{"formula": "InGaZnO4 (amorphous, quench rate = 3 K/ps)", "case": "Zn atom (neighbours O at 1.86, 1.87 and 2.05 Å; nearest metal Ga at 2.89 Å; 2.34 Å from the defect) at an O vacancy (charge +1; the missing O was bonded to 1 In, 1 Ga and 2 Zn; nearest metals In at 1.7 Å, Ga at 2.0 Å, Zn at 2.3 Å, Zn at 2.6 Å and Ga at 3.5 Å)", "xc": "LAK on r2SCAN geometries", "remark": "a learned potential made the glass; this form is never the stable one in HSE06", "site-projected s spin magnetisation (PAW sphere) [electrons]": -0.001, "l = 1 projected spin population in the atom's PAW augmentation sphere [electrons]": 0.002, "d contribution to the atomic spin moment inside the PAW sphere [electrons]": 0.006}
{"formula": "bare Mo(110)", "case": "bis(ethylcyclopentadienyl)ruthenium adsorbed on a full inhibitor layer of butylphosphonic acid (bound by BuPO3H2 → PC4H10O3* + ½ H2; 5.9 per nm²), less one molecule per cell,, 1.54 nm² cell", "xc": "r2SCAN+rVV10", "remark": "the reference layer relaxed to a lower form", "nearest-neighbor distance from the molecule's C to inhibitor H [Å]": 2.49, "Δz of the precursor's Ru from the undisturbed layer's top heavy atom, positive above it [Å]": 2.7, "net QTAIM (Bader) charge of the adsorbed species [e]": 0.01}
{"formula": "SiBr2N(CH3)2* → N(CH3)2* + SiBr2* on Si-terminated tetragonal MoSi2(112)", "xc": "RPBE//rev-vdW-DF2", "remark": "not checked against measurements", "reaction energy with each species adsorbed separately [eV]": -0.23}
{"formula": "one N atom replacing one O atom in amorphous In-Ga-Zn oxide (In:Ga:Zn atomic ratio 1:2:1)", "case": "O site with initial bond lengths O–Ga = 1.84 and 1.93 Å, O–In = 2.10 Å, O–Zn = 2.30 Å", "xc": "HSE", "remark": "a learned potential made the glass; not checked against measurements, and a related check on crystals missed; a single hole may be bound too weakly; one site in one model", "effective U of the defect [eV]": -1.18}
{"formula": "the Σ89 (850)[001] symmetric tilt grain boundary in fcc Ir", "xc": "r²SCAN", "minimum Ir-Ir distance [Å]": 2.38}
{"formula": "unimolecular decomposition of ZnClI(g) to ZnI(g) and Cl(g)", "xc": "ωB97M-V//ωB97X-D3(BJ)", "remark": "not checked against measurements", "bond strength (BDE, 0 K) [eV]": 4.33}
{"formula": "*CH3CH2CH2CH → *CH3CH2CH2C + *H on NbSi2(10-12) (Si-terminated)", "xc": "rev-vdW-DF2", "breaking C-H bond distance at the TS [Å]": 1.60, "TS imaginary mode frequency with a frozen slab (absolute value) [cm⁻¹]": 1016, "net adsorbate charge at the transition state from Bader analysis [e]": -1.62, "ΔE_ZPE‡ for the forward reaction [eV]": -0.14}
{"formula": "atomic bromine adsorbed on Si-terminated Mo3Si(110)", "xc": "r2SCAN+rVV10//rev-vdW-DF2", "remark": "the same calculation in rev-vdW-DF2 missed its lab check", "binding energy to the surface (negative if bound) [eV]": -2.97, "formation energy relative to HBr(g) and H2(g) [eV]": -1.28}
{"formula": "amorphous Al2O3 surface with an OH density of 7.2 nm⁻²", "case": "MoCl5 adsorbed on a full inhibitor layer of methanethiol (bound by MeSH + OH* → CH3S* + H2O; 4.5 per nm²), lateral cell area 1.11 nm², under 10 Pa of gas", "xc": "transition-state theory on r2SCAN+rVV10", "remark": "not checked against measurements; one patch of a glass that a learned potential made; the slab has a lower form; with estimated vibrations", "common logarithm of the fraction of sites occupied by the intact molecule at equilibrium at 400 °C, disregarding reactions": -4.6}
{"formula": "adsorbate-free GaAs(110)", "case": "reaction Te (adatom) + As (top layer) → Te (top layer) + As (adatom) (an adatom's exchange into the top layer), 1.35 nm² surface cell", "xc": "RPBE//r2SCAN+rVV10", "remark": "not checked against measurements; a spin crossing wasn't calculated; its electronic state is in doubt", "activation energy barrier (Ea) [eV]": 0.99, "Ea,rev [eV]": 0.90}
{"formula": "an isolated pair of neutral Be and Ar atoms", "case": "lowest electronic state found, relative to the separate atoms", "xc": "scalar-relativistic PBE0", "remark": "not checked against measurements", "pair potential V(r) at r = 0.3 Å [eV]": 808.4, "pair potential V(r) at r = 0.35 Å [eV]": 567.5, "pair potential V(r) at r = 0.4 Å [eV]": 408.8, "pair potential V(r) at r = 0.45 Å [eV]": 302.6, "pair potential V(r) at r = 0.5 Å [eV]": 230.5, "pair potential V(r) at r = 0.6 Å [eV]": 145.2}
{"formula": "4H-SiC", "sg": "P63mc", "case": "Os on Si's site, in its lowest form at each charge", "xc": "DD-r2SCAN", "remark": "not checked against measurements", "lowest principal value of the defect elastic dipole, q = +1, Fermi energy at the valence-band maximum (expansion positive) [eV]": 4.1, "intermediate principal value of the elastic dipole tensor (positive = expansive) for charge state +1, Fermi level at the VBM [eV]": 9.5, "P_max(q = +1, EF = E_VBM), largest eigenvalue of the elastic dipole tensor (positive = expansion) [eV]": 11.2}